First-principles data

| formula | symmetry | system | method | remark | result |
|---|---|---|---|---|---|
| bixbyite In2O3 | Ia-3 | C on O's site, charge -1, 1 unpaired electron, no free-carrier scattering | r2SCAN + T-matrix and Boltzmann transport | this method missed its lab check on dopants that give free carriers; the defect's scattering is probably a little low; leaves out scattering by the defect's spin or reorientation; the change in the bonds probably reaches beyond the atoms calculated | threshold defect concentration (lowering the lattice thermal conductivity at 300 K by 10%) 9.7e+19 cm⁻³ |
| GaSb | F-43m | slip by 1/2[110] on (001), between atomic planes 1.53 Å apart | DFT (r2SCAN) | - | slip vector length 4.336 Å |
| adsorbed Ti monomer on two Ti monolayers grown pseudomorphically on Ta(110) | - | - | transition-state theory on PBEsol | not checked against measurements; the added element's arrangement is assumed | rate per path of hopping in the second easiest direction (25 °C) 2.3e+09 s⁻¹; rate per path of hopping in the second easiest direction (100 °C) 7.9e+09 s⁻¹; rate per path of hopping in the second easiest direction (250 °C) 3.2e+10 s⁻¹ |
| single Sb atom on free-standing ML 1H-MoS2 with one empty S column | - | adatom at its adsorption site, supercell with 79 sheet atoms | r2SCAN+rVV10 | - | highest filled level relative to the vacuum (on the atom's side) -5.88 eV; lowest empty level relative to the vacuum (on the atom's side) -5.52 eV |
| a shorted capacitor of polar (Pca21) Hf0.5Zr0.5O2 (001) between W(110) electrodes | - | 8 cation planes thick, ordered alloy, bcc W strained to fit the film, abrupt single-domain model, polarization counted from cubic fluorite, polarized from bottom to top, with one O moved from the film's outermost layer into the electrode at the top interface, one per 79 Å², neutral cell, planes counted from the interface that the polarization points away from | r2SCAN+rVV10 | not checked against measurements | density of states at the Fermi level in cation plane 7 0.0074 per eV per cation; density of states at the Fermi level in cation plane 8 0.17 per eV per cation |
| S-substitutional Si in freestanding ML 2H-MoS2 | - | - | rev-vdW-DF2 | such values missed their lab check | transition level above valence band (0/-1) 0.87 eV; transition level below conduction band (0/-1) 0.86 eV; transition level relative to the vacuum level (0/-1) -5.29 eV; transition level above valence band (-1/-2) 2.22 eV; transition level below conduction band (-1/-2) -0.50 eV; transition level relative to the vacuum level (-1/-2) -3.94 eV |
| Cr5B3 | I4/mcm | r2SCAN structure | LAK + Boltzmann transport with a constant mean free path | the same calculation in r2SCAN missed its lab check | apparent carrier density from the size of the mean Hall coefficient at 295 K 3.98 ×10²² cm⁻³; Hall mobility at 295 K per nm of mean free path 1.94 cm²/(V s) |
| α-cristobalite SiO2(101) at a surface fluorine density of 4.9 nm⁻² | - | etch step (*O)3SiF + CF3(g) → (*O)2SiF• + *OCF3 (CF3• breaking the Si-O back bond, from the O side), lateral cell area of 1.63 nm² | transition-state theory on ωB97M-V//r2SCAN+rVV10 with a CCSD(T) cluster correction | this method missed its lab check on barriers; semilocal DFT tends to lower or remove radicals' barriers | log10 of the rate of crossing the barrier in s⁻¹ (from the gas at 1 Torr, per free site, 25 °C) -56.1; log10 of the rate of crossing the barrier in s⁻¹ (from the gas at 1 Torr, per free site, 250 °C) -31.5; log10 of the rate of crossing the barrier in s⁻¹ (from the gas at 1 Torr, per free site, 600 °C) -18.2; log10 of the rate constant of crossing the barrier in s⁻¹ (from the adsorbed state, 25 °C) -48.7; log10 of the rate constant of crossing the barrier in s⁻¹ (from the adsorbed state, 250 °C) -23.1 |
| amorphous-SiO2/β-Ga2O3(010) stack | - | model's 32 Ga atoms bonded to four O in the β-Ga2O3 in a stack | PBEsol on HSE06 geometries | atoms' shifts narrowly missed their lab check; one small model of the interface | mean initial-state Ga 2p binding-energy shift (relative to the mean line inside the β-Ga2O3) 0.13 eV; lowest initial-state Ga 2p binding-energy shift (relative to the mean line inside the β-Ga2O3) -0.63 eV; highest initial-state Ga 2p binding-energy shift (relative to the mean line inside the β-Ga2O3) 0.73 eV |
| beta-Ga2O3 | C2/m, no. 12 | bromine interstitial (Br(i)), ground-state configuration along the migration path | DFT (PBEsol) | not checked against measurements | relaxation volume (charge +1, Fermi level at the valence band top) 22.8 Å³; relaxation volume (charge +1, Fermi level at the conduction band bottom) 30.1 Å³ |
| (0001) surface of 4H-SiC with every top-layer Si atom terminated by a single OH | - | F atom (bonded to Hf) of intact adsorbed HfF4, at a coverage of 1.02/nm² | r2SCAN on r2SCAN+rVV10 geometries | an idealized termination | Bader charge of F (ground state) -0.66 e; Bader charge of F (with the core hole, counting its charge) 0.06 e; adsorbate's gain of Bader electrons with the core hole (which overstates the charge transfer) 0.15 |
| [Fe(NO3)(H2O)5]⁺ dissolved in water | - | octahedral, quintet, ligand bound by 1 O; ligand, in any protonation state: nitrate | B3LYP-D4/C-PCM with 12 explicit outer waters | - | mean bond length from Fe to the ligand's O 2.203 Å; mean bond length from Fe to water 2.156 Å; number of hydrogen bonds donated to the outer waters 9; number of hydrogen bonds accepted from the outer waters 5 |
| Hf-Co-Bi compound Hf6CoBi2 | P-62m, no. 189 | r2SCAN-relaxed structure | LAK + Boltzmann transport with a constant relaxation time | the same calculation in r2SCAN missed its lab check on Hall coefficients for a constant mean free path; so anisotropic that a polycrystal's value can lie far from the mean | ordinary weak-field Hall coefficient at 295 K (negative if electron-like) (field along a) -1.97 ×10⁻¹⁰ m³/C; ordinary weak-field Hall coefficient at 295 K (negative if electron-like) (field along c) 41.0 ×10⁻¹⁰ m³/C; ordinary weak-field Hall coefficient at 295 K (negative if electron-like) (averaged over directions) 12.4 ×10⁻¹⁰ m³/C |
| monoclinic HfO2 | P21/c | In on Hf's site next to interstitial H, charge 0, atom: O with 1 H at 0.98 Å, 2 Hf at 2.16 to 2.25 Å and 1 In at 2.22 Å, 1.0 Å from the defect | PBEsol ΔSCF on r2SCAN geometries | such values missed their lab check | core-level O 1s binding-energy shift (relative to the same site in the perfect crystal) 2.00 eV; core-level O 1s binding-energy shift (relative to the mean over O's sites in the perfect crystal) 1.77 eV |
| amorphous In-Zn oxide (In:Zn = 1:5) | - | O atom (bonded to 4 Zn; 2.21 Å from the defect) at an O vacancy holding two H (charge +2; as one H on metal and a hydroxyl; the missing O was bonded to 1 In and 3 Zn; nearest metals Zn at 1.9 Å, Zn at 2.2 Å, In at 2.3 Å, Zn at 2.8 Å and Zn at 3.1 Å) | HSE06 on r2SCAN geometries | such values missed their lab check; a learned potential made the glass | quadrupole coupling C_Q of ¹⁷O 3.17 MHz |
| MgO | Fm-3m | C on O's site, charge -2, no free-carrier scattering, 1e20 defects/cm³ | PBEsol (partly with r2SCAN force constants) + T-matrix and Boltzmann transport | the same calculation in r2SCAN missed its lab check on dopants that give free carriers; the defect's scattering is probably a little low | lattice thermal conductivity at 200 K 69.8 W/(m K); lattice thermal conductivity at 400 K 33.9 W/(m K); lattice thermal conductivity at 600 K 22.0 W/(m K) |
| Cu native-oxide surrogate, Cu2O(100) with 5.6 bridging OH per square nanometer | - | inhibitor layer of trimethoxy(propyl)silane (bound by Si(nPr)(OMe)3 + H* → SiC5H13O2* + CH4O), lateral cell area: 1.43 nm² | HSE06-D3(BJ)//r2SCAN+rVV10 | r2SCAN+rVV10 missed its lab check on layers' densities and losses; this layer may not form | saturation coverage (until sites run out or further molecules gain over 0.5 eV less than the first) 2.1 molecules per nm² |
| β-Si3N4(0001) with 6.0 × 10¹⁴ NH2/cm² and 6.0 × 10¹⁴ NH/cm² | - | etch step (*N)2(*NH)SiBr + HF(g) → (*N)2(*NH)SiF + HBr(g) (HF replacing Br), periodic slab with a lateral area of 1.50 nm² | transition-state theory on HSE06-D3(BJ)//r2SCAN+rVV10 with a CCSD(T) cluster correction | r2SCAN+rVV10 missed its lab check on barriers | log10 of the rate of crossing the barrier in s⁻¹ (from the gas at 1 Torr, per free site, 250 °C) -7.8; log10 of the rate of crossing the barrier in s⁻¹ (from the gas at 1 Torr, per free site, 600 °C) -3.2; log10 of the rate constant of crossing the barrier in s⁻¹ (from the adsorbed state, 25 °C) -17.0; log10 of the rate constant of crossing the barrier in s⁻¹ (from the adsorbed state, 250 °C) -3.9; log10 of the rate constant of crossing the barrier in s⁻¹ (from the adsorbed state, 600 °C) 3.1 |
| gas-phase ion-pair formation e⁻ + Rh(iPr-amd)(CO)2 → Rh(iPr-amd)(CO)⁻ + CO⁺ + e⁻ | - | iPr-amd: N,N'-diisopropylacetamidinato | PBE0-D3(BJ)//ωB97X-D3(BJ) | not checked against measurements | thermochemical threshold energy at 0 K 15.11 eV |
| rutile TiO2 with 5 Ge for Ti in 8 formula units | - | one quasi-random cell, stress-free, space group Immm, the ideal rutile cell's axes a ≤ b, single domain at 0 K and fixed strain | DFT (PBEsol) | the same calculation in r2SCAN+rVV10 missed its lab check; undoped rutile TiO2 comes out much too soft | permittivity between fields of ±1 MV/cm (along b) 47.0; polarization induced by 1 MV/cm (along b) 4.07 μC/cm²; energy density stored at 1 MV/cm (along b) 2.02 J/cm³ |
| a stack of MoS2, WS2 and WS2 (bottom to top) in AbA BaB CbC stacking | - | sites lettered from the bottom, anions in capitals, strained to a common lattice | rev-vdW-DF2 with spin-orbit coupling | not checked against measurements | valence band maximum relative to the vacuum above (at Γ) -5.403 eV; share of the valence band maximum on layer 1 from the bottom 16 %; share of the valence band maximum on layer 2 from the bottom 62 %; share of the valence band maximum on layer 3 from the bottom 22 %; conduction band minimum relative to the vacuum above (at 0.53 of the way from Γ to K) -4.350 eV; share of the conduction band minimum on layer 1 from the bottom 39 % |
| bare (001) surface of C54-TiSi2 | - | C atom (bonded to 3 F and C; C-F 1.34 to 1.35 Å, C-C 1.52 Å) of intact adsorbed hexafluoroacetylacetone (enol), at a coverage of 0.64/nm² | RPBE ΔSCF on r2SCAN+rVV10 geometries | not checked against measurements; the thin slab distorts; the surface is metastable, as it has a lower form | core-level C 1s binding-energy shift (relative to C bonded to 3 F and C in gaseous Hhfac, 1.32, 1.34, 1.35 and 1.54 Å from its heavy neighbours, after adding the adsorbate-free surface's work function) -2.59 eV |
| an O vacancy in a stack of amorphous SiO2 between TaN(001) electrodes with 4.0 more O per nm² | - | 7.6 Å from the electrode's outer plane at interface 1, in the amorphous SiO2, at a site bonded to 2 Si, 8.0×10¹³ per cm² | LAK | one site in one model; not checked against measurements | formation energy at the electrode's Fermi level (against O2 molecules) 6.12 eV; energy to move this site's O to the nearer interface (negative if favourable) 2.25 eV |
| the reaction HN(CH3)2* → CH3NHCH2* + H* on Ru(0001) | - | - | optB88-vdW//rev-vdW-DF2 | the same calculation in rev-vdW-DF2 missed its lab check | activation barrier from the adsorbed reactant 0.75 eV; energy of the transition state relative to the gas-phase reactant -0.69 eV |
| a-In-Zn-O (cation ratio In:Zn = 1:3) | - | O atom (bonded to 2 In and 2 Zn at 1.98 to 2.29 Å), no defects, quench #1 | DFT (r2SCAN) | such values missed their lab check; a learned potential made the glass | quadrupole coupling C_Q of ¹⁷O 3.18 MHz; field-gradient asymmetry η 0.57 |
| amorphous WO3 with 4.1 OH per nm² (a model of tungsten's native oxide) | - | reaction O-H* + Ru(tmm)(CO)3 → O-Ru(CO)3(tmm·H)* (Ru(tmm)(CO)3 = tricarbonyl(trimethylenemethane)ruthenium) at a full inhibitor layer of butylphosphonic acid (bound by BuPO3H2 + OH* → PC4H10O3* + H2O; 1.4 per nm²), less one molecule per cell,, 1.46 nm² cell | optB88-vdW//r2SCAN+rVV10 | not checked against measurements; from a constrained structure, not a true saddle; one patch of a glass that a learned potential made | transition-state energy (relative to the separated reactants) -0.24 eV; activation barrier (from the adsorbed state) 0.67 eV; shift of the transition-state energy by the inhibitor (inhibited less uninhibited surface, each at its best site) -0.36 eV |
| reaction Ir(EtCp)(cod)* + H* → Ir(cod)* + EtCpH* on Si-terminated IrSi(011) (axes b < a < c) | - | EtCpH: 1-ethylcyclopentadiene, cod: 1,5-cyclooctadiene | harmonic transition-state theory on optB88-vdW//rev-vdW-DF2 | the same calculation in rev-vdW-DF2 missed its lab check on barriers; the path may rise further; the barrier may be far too high, as the path may not begin at the reactant's lowest pose; only an estimate, as no saddle converged | log10 of the forward rate constant in s⁻¹ (200 °C, per site at unit coverages) -8.7; log10 of the forward rate constant in s⁻¹ (300 °C, per site at unit coverages) -5.1; log10 of the forward rate constant in s⁻¹ (400 °C, per site at unit coverages) -2.5; log10 of the backward rate constant in s⁻¹ (300 °C, per site at unit coverages) -23.4 |
| gaseous InMe(nPr) | - | name: methyl(propyl)indium | PBE0-D3(BJ)//ωB97X-D3(BJ) | not checked against measurements | vertical ionization energy 6.61 eV; adiabatic ionization energy 5.63 eV; vertical electron affinity 0.71 eV; adiabatic electron affinity 1.15 eV; anion vertical detachment energy 1.37 eV |
| reaction Rh(acac)3(g) + 9 (CH3)2NNH2(g) → Rh(s) + 9 CH3NCH2(g) + 9 HCN(g) + 6 CO(g) + 39/2 H2(g) | - | acac: acetylacetonate | rev-vdW-DF2 | this method missed its lab check, putting depositions too far uphill | electronic reaction energy 26.12 eV; reaction free energy with each gas at 1 bar (200 °C) -2.91 eV; reaction free energy with each gas at 1 bar (300 °C) -7.76 eV; reaction free energy with each gas at 1 bar (400 °C) -12.65 eV |
| atomic Cl adsorbed on Mo/Si-terminated tetragonal MoSi2(110) | - | - | detailed balance with unit sticking on rev-vdW-DF2 | this method missed its lab check on binding energies | log10 of the desorption rate constant in s⁻¹ (200 °C) -25.3; log10 of the desorption rate constant in s⁻¹ (300 °C) -18.4; log10 of the desorption rate constant in s⁻¹ (400 °C) -13.6 |
| CH3CH2CHC/Ir(111) | - | - | optB88-vdW//rev-vdW-DF2 | the same calculation in rev-vdW-DF2 missed its lab check | formation energy (against CH4(g) and H2(g)) 2.32 eV |
| gaseous PtI | - | - | ωB97M-V//PBE0-D3(BJ) | spin-orbit coupling is treated only roughly; the program warned about an electronic state | ground-state spin multiplicity 2 |